Computed values

[LDA (VWN)] Sc2ZnAl (Fm-3m), (110) surface, 9.4 Å film (remark: doubtful): electronic DOS in a window of about ±0.2 eV centered on the Fermi energy = 0.915 states/eV per atom